Compound  Space group  System  Method  Change in volume [%]
BaSbAsO6  P312  at 4 GPa  HSE06  -3.570
CsScGeBr6  P312  pressurized to 1 GPa  r²SCAN  -6.547
SrBi2HfO6  R3  at 3 GPa  HSE06  -5.538
BaSrHf2O6  R3  at 2.5 GPa  r²SCAN  -2.083
gallium aluminum phosphide (Ga2AlP3)  I-4m2  pressurized to 4.5 GPa  r²SCAN  -4.466
In4Se3S  R3m  pressurized to 2 GPa  r2SCAN+D3(BJ)  -5.868
Hf2In2N  R-3m  at 12 GPa  r²SCAN  -8.005
rubidium magnesium antimonide (RbMg4Sb3)  P4/mmm  pressurized to 8 GPa  HSE06  -18.95